First-principles data

formula; symmetry; system; theory; result; experiment
Ir3Co2Fe3 (103); No. 123; -; r²SCAN; surface energy σ 2.49 J m-2; -
cinnabar-type mercury selenide; No. 154; temperature: 600, bands: hse06, carriers: electrons, doping: 19; strained cells' levels (r²SCAN, without spin-orbit coupling); conduction-band deformation potential 1.6 eV; -
Mo3V4; No. 148; -; r²SCAN, from the Fermi surface; mean plasma frequency 5.13 eV; -
KNa3Ta4Si8O28; P1; -; r²SCAN; "G 39 GPa; tensile modulus 89 GPa"; -
TiRbF5; No. 74; -; DD-r²SCANH with spin-orbit coupling; difference between the lowest direct and fundamental band gaps (E_dir − Eg) in DD-r2SCANH 0.01 eV; -
LiB12; No. 166; -; r²SCAN; enthalpy of formation 0.04 eV atom⁻¹; -
Heusler CuAuZn2; Fm-3m; -; r²SCAN; "calculated density 11.48 g/cm^3; energy above the convex hull of competing phases 18 meV per atom; E_coh per atom 2.70 eV atom⁻¹; density of states at the Fermi energy 0.23 per eV per atom"; -
In2Sr2Ba3Se6; No. 166; carriers: holes, per-atom: 0.05; r²SCAN; "SC transition temperature (r2SCAN, hole-doped, 0.05 h⁺/atom) 4.7 K; r2SCAN superconducting transition temperature from anisotropic theory with 0.05 holes per atom 4.6 K; r2SCAN electron-phonon coupling constant λ at a doping of 0.05 holes per atom 1.04; logarithmic average phonon frequency ω_log at 0.05 holes per atom in r2SCAN 5.4 meV"; -
zinc germanium nitride; No. 33; -; r²SCAN; mean atomic volume 11.3 Å³ per atom; -
gallium(III) telluride; No. 9; temperature: 600, bands: hse06, carriers: holes, doping: 19; AMSET without the carriers' screening of phonons (r²SCAN's bands fitted to HSE06's, with spin-orbit coupling); "μh (AMSET, 600 K) 44 cm²/(V s); hole mobility μh at 600 K along the second-highest-mobility axis (AMSET) 30 cm²/(V s); polar optical phonon (POP) fraction of intrinsic hole scattering at 600 K 91 %; Fröhlich scattering rate for holes in the pristine material at 600 K 82.7 per ps; AMSET-calculated mobility at 600 K for a hole concentration of 10¹⁹ cm⁻³ 35 cm²/(V s); σ (p = 10¹⁹ cm⁻³, 600 K, AMSET) 56 S/cm"; -
bismuth sulfide; No. 166; -; r²SCAN; r2SCAN electronic dielectric constant 11.49; Bi2S3 (orthorhombic, Pnma): electronic permittivity = 10.9
Lu2NiB3C3Bi; No. 146; -; r²SCAN; "calculated density 7.83 g/cm^3; energy above the convex hull of competing phases 154 meV per atom; E_coh per atom 6.06 eV atom⁻¹"; -